First-principles data

Calculations on bond scission in HCOOH* to give HCO* and OH* on Mo(110) with a pre-existing CO adlayer of density 7.1 nm⁻² (1.12 nm² cell) with harmonic transition-state theory on rev-vdW-DF2 (remark: this method missed its lab check on clean surfaces' barriers; any barrier to entering the layer is left out) yield a log10 of the reaction probability per collision from the gas (300 °C, if the layer doesn't block it) of 0.0. With harmonic transition-state theory on optB88-vdW//rev-vdW-DF2, we obtain for CH3OH* → CH2OH* + H* on Ru(0001) with 1.3 2,4-dimethylpentadienyl ligands per nm² preadsorbed (1.59 nm² cell, dmpd: 2,4-dimethylpentadienyl) (remark: the same calculation in rev-vdW-DF2 missed its lab check on clean surfaces' barriers; any barrier to entering the layer is left out) a log10 of the reaction probability per collision from the gas (300 °C, if the layer doesn't block it) of -4.4.